Calculated properties

PBE0-D3(BJ) on r²SCAN+rVV10 geometries predicts that the reaction Si-N + H2 → Si-H + H-N of one molecule with one Si-N bond in hydrogenated amorphous silicon carbonitride (SiCN:H) with 21% H (modelled as Si46N32C26H28) (at one 1.74 Å bond picked as typical, with the attacked Si bonded to 2 N and 2 C, and the leaving N to 3 Si at angles of 90° and 129° to the bond) (remark: barely checked against measurements; the glass is a bond-switching model; other bonds change too; this glass's gap and easiest reactions may be those of defects; probably about 0.2 eV too low, to judge by coupled cluster on molecules; the highest of 2 saddles; the attacked bond doesn't fully break) has an E_TS (vs. free gas + empty glass) of 2.30 eV and a transition-state energy above the molecule's lowest state beside the bond of 0.95 eV.

r²SCAN+rVV10 predicts that the reaction NH2N(CH3)2(g) → NH2* + N(CH3)2* (dissociative adsorption; NH2 goes to the In rest atom and N(CH3)2 to the In adatom) at an adatom and the nearest rest atom (bare In and bare In) on 2×2 In adatom structure of clean InN(0001) (1.30 nm² surface cell) (remark: this method missed its lab check on barriers; its electronic state is in doubt) has a relative energy of the transition state (zero = separated reactants) of -0.77 eV and a reverse activation barrier E_a(rev) of 2.08 eV.

PBE0-D3(BJ) on r²SCAN+rVV10 geometries gives the reaction Si-Si + HCl → Si-Cl + H-Si of one molecule with one Si-Si bond in Si44O66 model of amorphous SiOₓ with x = 1.5 (one bond selected for low TS energy, r = 2.38 Å, CN(attacked Si) = 3 O + 1 Si, CN(leaving Si) = 2 O + 2 Si, angles to the bond at the leaving atom 108°, 108° and 115°) (remark: barely checked against measurements; the glass is a bond-switching model; other bonds change too; probably about 0.2 eV too low, to judge by coupled cluster on molecules; the highest of 2 saddles) an E_TS (vs. free gas + empty glass) of 0.94 eV and a transition-state energy above the molecule's lowest state beside the bond of 1.31 eV.

PBE0-D3(BJ) on r²SCAN+rVV10 geometries predicts that the reaction Si-Si + NH3 → Si-NH2 + H-Si of one molecule with one Si-Si bond in SiN:H (Si-rich, amorphous, H content 13 at.%, model Si52N56H16) (minimum from a search over such bonds) (remark: barely checked against measurements; the glass is a bond-switching model; probably about 0.2 eV too low, to judge by coupled cluster on molecules; a higher saddle may lie on the way) has an E_TS (vs. free gas + empty glass) of 0.35 eV.

PBE0-D3(BJ) on r²SCAN+rVV10 geometries gives the reaction Ge-O + NH3 → Ge-NH2 + H-O of one molecule with one Ge-O bond in amorphous phase of GeO2 (for one representative 1.77 Å Ge–O bond, attacked Ge coordinated by 4 O, leaving O by 2 Ge, Ge–O–Ge angle 113°) (remark: barely checked against measurements; a learned potential made the glass; other bonds change too; probably about 0.2 eV too low, to judge by coupled cluster on molecules; the attacked bond doesn't fully break) an E_TS (vs. free gas + empty glass) of 1.15 eV.

r²SCAN on r²SCAN+rVV10 geometries gives the reaction Si-O + CH3OH → Si-OCH3 + H-O of one molecule with one Si-O bond in borophosphosilicate glass with three B and two P to 14 Si (modelled as Si28B6P4O75) (at one 1.64 Å bond picked for a low product, with the attacked Si bonded to 4 O, and the leaving O to 1 P and 1 Si at an angle of 137° to the bond) (remark: barely checked against measurements; the glass is a bond-switching model; probably about 0.2 eV too low, to judge by coupled cluster on molecules) an E_TS (vs. free gas + empty glass) of 1.04 eV and a transition-state energy above the molecule's lowest state beside the bond of 1.30 eV.

PBE0-D3(BJ) on r²SCAN+rVV10 geometries gives the reaction La-O + H2 → La-H + H-O of one molecule with one La-O bond in amorphous phase of La2Si2O7 (mean of representative bonds, n = 3) (remark: barely checked against measurements; a learned potential made the glass; probably about 0.2 eV too low, to judge by coupled cluster on molecules; the search is unsure in glasses with a metal; many such bonds gave no path; at some sites the attacked bond doesn't fully break) an E_TS (vs. free gas + empty glass) of 1.83 eV.

PBE0-D3(BJ) on r²SCAN+rVV10 geometries predicts that the reaction Si-O + HF → Si-F + H-O of one molecule with one Si-O bond in amorphous phase of Y2Si2O7 (for one representative 1.67 Å Si–O bond, attacked Si coordinated by 4 O, leaving O by 2 Si, Si–O–Si angle 123°) (remark: barely checked against measurements; a learned potential made the glass; other bonds change too; probably about 0.2 eV too low, to judge by coupled cluster on molecules; the search is unsure in glasses with a metal; the highest of 2 saddles; the H passes by way of another atom; a higher saddle may lie on the way) has an E_TS (vs. free gas + empty glass) of 1.57 eV and a transition-state energy above the molecule's lowest state beside the bond of 2.47 eV.

r²SCAN+rVV10 gives the reaction Si-N + CH3OH → Si-OCH3 + H-N of one molecule with one Si-N bond in amorphous SiBCN with 8% H (modelled as Si28B24N54C8H10) (at one 1.84 Å bond picked for a low transition state and for a low product, with the attacked Si bonded to 4 N, and the leaving N to 3 Si at angles of 108° and 129° to the bond) (remark: barely checked against measurements; the glass is a bond-switching model; this glass's gap and easiest reactions may be those of defects; probably about 0.2 eV too low, to judge by coupled cluster on molecules) an E_TS (vs. free gas + empty glass) of -0.65 eV and a transition-state energy above the molecule's lowest state beside the bond of 0.43 eV.

rev-vdW-DF2 on r²SCAN+rVV10 geometries predicts that the reaction Si-O + HCl → Si-Cl + H-O of one molecule with one Si-O bond in amorphous phase of Si4O5N2 (for one representative 1.64 Å Si–O bond, attacked Si coordinated by 3 O and 1 N, leaving O by 2 Si, Si–O–Si angle 117°) (remark: barely checked against measurements; a learned potential made the glass; probably about 0.2 eV too low, to judge by coupled cluster on molecules) has an E_TS (vs. free gas + empty glass) of 1.83 eV and a transition-state energy above the molecule's lowest state beside the bond of 0.84 eV.

r²SCAN on r²SCAN+rVV10 geometries predicts that the reaction Si-N + HBr → Si-Br + H-N of one molecule with one Si-N bond in amorphous SiOCN with 11% H (modelled as Si40O40N18C10H14) (at one 1.73 Å bond picked as typical, with the attacked Si bonded to 3 O and 1 N, and the leaving N to 3 Si at angles of 115° and 122° to the bond) (remark: barely checked against measurements; the glass is a bond-switching model; probably about 0.2 eV too low, to judge by coupled cluster on molecules; the highest of 2 saddles) has an E_TS (vs. free gas + empty glass) of 2.23 eV and a transition-state energy above the molecule's lowest state beside the bond of 2.38 eV.

rev-vdW-DF2 on r²SCAN+rVV10 geometries gives the reaction Si-Si + NH3 → Si-NH2 + H-Si of one molecule with one Si-Si bond in Si40O70 model of amorphous SiOₓ with x = 1.75 (one bond selected for low TS energy, r = 2.37 Å, CN(attacked Si) = 2 O + 2 Si, CN(leaving Si) = 3 O + 1 Si, angles to the bond at the leaving atom 103°, 112° and 117°) (remark: barely checked against measurements; the glass is a bond-switching model; other bonds change too; probably about 0.2 eV too low, to judge by coupled cluster on molecules) an E_TS (vs. free gas + empty glass) of 2.23 eV and a transition-state energy above the molecule's lowest state beside the bond of 2.55 eV.

PBE0-D3(BJ) on r²SCAN+rVV10 geometries gives the reaction Al-O + H2 → Al-H + H-O of one molecule with one Al-O bond in amorphous phase of Zr2Al2O7 (one site selected for a low-lying product, d(Al–O) = 1.81 Å, attacked Al with 5 O neighbors, leaving O with 2 Al and 1 Zr, ∠ at O = 104° and 136° from this bond) (remark: barely checked against measurements; a learned potential made the glass; probably about 0.2 eV too low, to judge by coupled cluster on molecules; the search is unsure in glasses with a metal; the attacked bond doesn't fully break) an E_TS (vs. free gas + empty glass) of 1.61 eV and a transition-state energy above the molecule's lowest state beside the bond of 0.82 eV.

r²SCAN on r²SCAN+rVV10 geometries predicts that the reaction Si-O + NH3 → Si-NH2 + H-O of one molecule with one Si-O bond in amorphous ZrSiO4 (mean over 3 typical bonds) (remark: barely checked against measurements; a learned potential made the glass; probably about 0.2 eV too low, to judge by coupled cluster on molecules; the search is unsure in glasses with a metal; at some sites a higher saddle may lie on the way) has an E_TS (vs. free gas + empty glass) of 2.39 eV.

PBE0-D3(BJ) on r²SCAN+rVV10 geometries predicts that the reaction Ge-Ge + HF → Ge-F + H-Ge of one molecule with one Ge-Ge bond in amorphous phase of GeSe (minimum from a search over such bonds) (remark: barely checked against measurements; a learned potential made the glass; probably about 0.2 eV too low, to judge by coupled cluster on molecules) has an E_TS (vs. free gas + empty glass) of 0.64 eV.

rev-vdW-DF2 on r²SCAN+rVV10 geometries predicts that the reaction S-S + HCl → S-Cl + H-S of one molecule with one S-S bond in amorphous phase of GeS2 (one bond chosen as typical (2.06 Å), attacked S coordinated by 1 S and 1 Ge, leaving S by 1 S and 1 Ge, angle to the bond 94°) (remark: barely checked against measurements; a learned potential made the glass; probably about 0.2 eV too low, to judge by coupled cluster on molecules) has an E_TS (vs. free gas + empty glass) of 1.36 eV and a transition-state energy above the molecule's lowest state beside the bond of 1.70 eV.

PBE0-D3(BJ) on r²SCAN+rVV10 geometries predicts that the reaction Al-O + HBr → Al-Br + H-O of one molecule with one Al-O bond in amorphous phase of Al2SiO5 (for one representative 1.81 Å Al–O bond, attacked Al coordinated by 4 O, leaving O by 3 Al, at 110° and 115° to the breaking bond) (remark: barely checked against measurements; a learned potential made the glass; other bonds change too; probably about 0.2 eV too low, to judge by coupled cluster on molecules; the search is unsure in glasses with a metal; the attacked bond doesn't fully break) has an E_TS (vs. free gas + empty glass) of 2.89 eV and a transition-state energy above the molecule's lowest state beside the bond of 1.20 eV.

RPBE//r²SCAN+rVV10 gives the etch step (*N)2(*NH)Si(NH2) + HF(g) + HF(g) → (*N)2SiF(NH2)···*NH2 + HF(g) (HF adding across the Si-N back bond (to *NH), with a second HF as the proton's relay) on amorphous Si3N4 with 4.3 NH2 and 4.3 NH per nm² (at the Si that starts bonded to N at 1.71, N at 1.71, N at 1.81 and N at 1.85 Å, 1.16 nm² cell) (remark: r2SCAN+rVV10 missed its lab check on barriers; a higher saddle may lie on the way; its edge-sharing tetrahedra may be unusually reactive; one patch of a glass that a learned potential made; one site of one small amorphous model; other bonds change too; the saddle covers only a later part of the step; the surface is metastable, as it has a lower form) a transition state energy E_TS referenced to the free reactants of 0.02 eV.

rev-vdW-DF2 on r²SCAN+rVV10 geometries gives the reaction W-O + HF → W-F + H-O of one molecule with one W-O bond in amorphous phase of WO3 (at one 1.71 Å bond picked for a low transition state, with the attacked W bonded to 5 O, and the leaving O to 1 W) (remark: barely checked against measurements; a learned potential made the glass; its cells are open ones, with large voids; probably about 0.2 eV too low, to judge by coupled cluster on molecules; the search is unsure in glasses with a metal; the attacked bond doesn't fully break; a higher saddle may lie on the way) an E_TS (vs. free gas + empty glass) of -0.36 eV and a transition-state energy above the molecule's lowest state beside the bond of 0.05 eV.

r²SCAN on r²SCAN+rVV10 geometries predicts that the reaction Mg-O + NH3 → Mg-NH2 + H-O of one molecule with one Mg-O bond in amorphous phase of MgSiO3 (minimum from a search over such bonds) (remark: barely checked against measurements; a learned potential made the glass; probably about 0.2 eV too low, to judge by coupled cluster on molecules; the search is unsure in glasses with a metal; the attacked bond doesn't fully break) has an E_TS (vs. free gas + empty glass) of 0.27 eV.

r²SCAN+rVV10 gives the reaction Si-O + HBr → Si-Br + H-O of one molecule with one Si-O bond in amorphous phase of HfSiO4 (one reaction site chosen for a low transition state: 1.61 Å bond, attacked Si 4-fold coordinated by O, leaving O linked to 1 Si and 1 Hf at 109° from the bond) (remark: barely checked against measurements; a learned potential made the glass; other bonds change too; probably about 0.2 eV too low, to judge by coupled cluster on molecules; the search is unsure in glasses with a metal; the attacked bond doesn't fully break; a higher saddle may lie on the way) an E_TS (vs. free gas + empty glass) of 0.28 eV.

PBE0-D3(BJ) on r²SCAN+rVV10 geometries gives the reaction Ti-O + H2 → Ti-H + H-O of one molecule with one Ti-O bond in amorphous phase of SrTiO3 (at one 1.84 Å bond picked for a low product, with the attacked Ti bonded to 5 O, and the leaving O to 1 Ti and 4 Sr at angles of 89°, 95°, 105° and 159° to the bond) (remark: barely checked against measurements; a learned potential made the glass; other bonds change too; probably about 0.2 eV too low, to judge by coupled cluster on molecules; the search is unsure in glasses with a metal; reducing the cations instead may be far more favourable; the attacked bond doesn't fully break) an E_TS (vs. free gas + empty glass) of 1.09 eV.

r²SCAN+rVV10 gives the etch step I(g) → I (on its neighbour Ge), with the surface's Ge-Ge (the named bond) parted, and Ge-H formed (the first reaction of I• near the Ge-Ge dimer bond of (*Ge)2(*GeH)GeI) on germanium (100)-(2×1) with a single hydrogen on each dimer atom (1.28 nm² surface cell) (remark: this method missed its lab check on barriers; a barrierless path may exist; another bond may react more easily; semilocal DFT tends to lower or remove radicals' barriers; without the halogen atom's spin-orbit coupling) an apparent activation barrier relative to the separated reactants of -0.73 eV.

rev-vdW-DF2 on r²SCAN+rVV10 geometries predicts that the reaction Zn-O + H2 → Zn-H + H-O of one molecule with one Zn-O bond in amorphous Zn2SiO4 (at one 1.94 Å bond picked as typical, with the attacked Zn bonded to 4 O, and the leaving O to 1 Si and 2 Zn at angles of 101° and 134° to the bond) (remark: barely checked against measurements; a learned potential made the glass; other bonds change too; probably about 0.2 eV too low, to judge by coupled cluster on molecules; the search is unsure in glasses with a metal; reducing the cations instead may be far more favourable) has an E_TS (vs. free gas + empty glass) of 1.95 eV and a transition-state energy above the molecule's lowest state beside the bond of 1.40 eV.